Within HSE06, NaBi$_3$O$_4$I$_2$ (Amm2, #38) is found to have a computed bandgap of 2.67 eV.
KNH$_2$SO$_3$ (Pbcm, #57) was studied in r²SCAN, where its ΔH$_f$ equals -1.24 eV per atom.
C$_{32}$H$_{26}$Mn$_2$N$_4$O$_{10}$ (P-1, #2) was studied in r2SCAN+rVV10, where its stiffness coefficient c$_{44}$ equals 15.1 GPa, its stiffness coefficient c$_{55}$ equals 5.9 GPa, its stiffness coefficient c$_{66}$ equals 10.1 GPa, its stiffness coefficient c$_{14}$ equals 4.5 GPa, its stiffness coefficient c$_{15}$ equals -1.4 GPa and its stiffness coefficient c$_{16}$ equals -4.1 GPa.
Within r²SCAN, Ba3Ca2Si2N6 (C2/c) is found to have an electron density-of-states effective mass of 0.60 mₑ, an effective DOS N$_c$ (T = 300 K) of 1.2e+19 per cm³, a splitting between the lowest and second-lowest conduction bands of 0.48 eV, a m$_h$* of 1.8 mₑ, a hole density-of-states effective mass of 2.5 mₑ and a valence band effective density of states N$_v$ at 300 K of 1e+20 per cm³.